Simulation summary

| compound | method | remark | result |
|---|---|---|---|
| the reaction N2* → 2 N* on Si-terminated Mo5Si3(110) | optB88-vdW//rev-vdW-DF2 | the same calculation in rev-vdW-DF2 missed its lab check | reaction barrier measured from the adsorbed reactant 1.36 eV; energy of the activated complex relative to the reactant in the gas phase 0.87 eV |
| substitutional Ga at a site 2.3 Å below the Ru(10-11) surface | rev-vdW-DF2 | this method missed its lab check on pure metals | E_form(Ga_Ru) with respect to GaH3(g) − 3/2 H2(g) and solid Ru -1.33 eV; segregation energy ΔE_seg referenced to a like site 4.4 Å beneath the surface (negative values favour this site) 0.17 eV |